Computed values

Zr impurity at the bcc-Mo Σ19(116)[1-10] STGB, areal solute density 1/0.61 nm⁻² by DFT-r2SCAN (remark: only its sign was checked against measurements) => Rice-Wang strengthening energy per solute atom (positive = strengthening, negative = embrittling), solute in its most stable site on either fracture surface 0.15 eV, areal change in separation energy caused by the solute, for the most favorable site on either fracture surface 0.04 J/m²